First-principles data

CdZn6S7 (R3m, No. 160) by Stillinger-Weber (force field) (remark: without LO-TO splitting) => top optical phonon 466 cm-1